DFT results

Co diffusion in bulk Rh | DFT-PBEsol (remark: the same calculation in r2SCAN missed its lab check) | migration barrier of the pair of substitutional Co and a vacancy on Rh sites: 1.74 eV